Computed values

According to DFT (LDA), NiAg in Pmma (collinear AFM, moments changing sign from one (010) plane to the next) (remark: doubtful: it includes the strain energy of another functional's geometry) has a ΔE relative to the ferromagnetic (FM) start of 5.22 meV per Ni atom.
According to DFT-PBEsol, Ba3NbFe2S9 in P-3m1 (at 2 GPa) has a density of electronic states g(E) within roughly 0.4 eV on either side of the Fermi level of 0.552 states/eV per atom, a spin polarization near the Fermi level of -31.76 % and a highest spin moment of any atom of 2.547 μB.